Computed values

Li4Rh2AlGa (#115) / RPA@r²SCAN / energy of mixing from Li2RhGa and Li2RhAl in the F-43m structure: -2.618 meV/atom